DFT results

Q: What does HSE06 on r2SCAN+rVV10 geometries give for a free-standing (001) slab of polar orthorhombic (Pca21) Hf0.5Zr0.5O2 with 6 cation layers (c-axis bulk polarization, alternating hafnium and zirconium planes, uncovered surfaces, face polarity assigned as cut) (remark: not checked against measurements; the film left that phase as it relaxed, and what it became depends on the search; the k-mesh can miss a band edge)?
A: The IE (positive polar face) is 8.02 eV, the ionization energy of the negative polar surface is 8.07 eV, the electron affinity of the positive polar surface is 2.86 eV, the EA (negative polar face) is 2.91 eV and the calculated band gap Eg (counting any surface states) is 5.16 eV.